First-principles data

crystal; case; method; remark; core-level C 1s binding-energy shift (relative to C bonded to 2 H, O and C in gaseous Al(OEt)3) [eV]
α-cristobalite SiO2 (101) with silanol number αOH = 4.9 nm⁻² (single silanols); "C atom (bonded to 2 H, O and C; one of 3 alike) of intact adsorbed Al(OEt)3, coverage 0.61 per nm²"; PBEsol ΔSCF on r2SCAN+rVV10 geometries; not checked against measurements; -0.36